DFT results

According to DFT (r2SCAN), rhombohedral Ba<sub>3</sub>Sb<sub>2</sub>Te<sub>6</sub> (R-3c) has a computed energy band gap of 0.3 eV.
At the DD-r2SCANH with spin-orbit coupling level, tetragonal CdIn<sub>2</sub>SnP<sub>4</sub> (I-42m) shows a computed energy band gap of 1.4 eV.
At the DD-r2SCANH level, Ca5V3O13 (P-6) shows a computed energy band gap of 5.4 eV.
At the hybrid DFT (HSE06) level, monoclinic RbBi<sub>3</sub>O<sub>5</sub> (P2<sub>1</sub>/c) shows a computed energy band gap of 4.0 eV.
At the hybrid DFT (HSE06) level, monoclinic Mg<sub>2</sub>SnSiN<sub>4</sub> (Pc) shows a computed energy band gap of 3.6 eV.
According to GW (G₀W₀@r2SCAN), hexagonal Be<sub>2</sub>TiN<sub>2</sub> (P6<sub>3</sub>/mmc) has a computed energy band gap of 1.2 eV.
According to hybrid DFT (HSE06), tetragonal Tl<sub>2</sub>CdSiS<sub>4</sub> (I-42m) has a computed energy band gap of 1.7 eV.
According to hybrid DFT (HSE06), ZnIn2TiN4 (Pmn21) has a computed energy band gap of 2.7 eV.
According to DFT (r2SCAN), hexagonal Ca<sub>5</sub>Pt<sub>3</sub> (P6<sub>3</sub>/mcm) has a computed energy band gap of 0.0 eV.
At the hybrid DFT (HSE06) level, Nd6Ge2RuS14 (P3) (remark: 4f levels left out) shows a computed energy band gap of 2.1 eV.
At the hybrid DFT (HSE06) level, tetragonal Zn<sub>4</sub>As<sub>2</sub>Se (I-42d) shows a computed energy band gap of 1.8 eV.
According to HSE06+D3, Na2CdSiSe4 (I-42m) has a computed energy band gap of 2.3 eV.
At the hybrid DFT (HSE06) level, TiZnAl5As7 (P1) shows a computed energy band gap of 1.7 eV.
According to hybrid DFT (HSE06), ZrSm2PbO7 (P-4m2) (remark: 4f levels left out) has a computed energy band gap of 3.1 eV.
At the DFT (r2SCAN) level, tetragonal Rh<sub>3</sub>Si (I4/mcm) shows a computed energy band gap of 0.0 eV.
At the hybrid DFT (HSE06) level, orthorhombic MgZn<sub>5</sub>O<sub>6</sub> (Pmn2<sub>1</sub>) shows a computed energy band gap of 2.9 eV.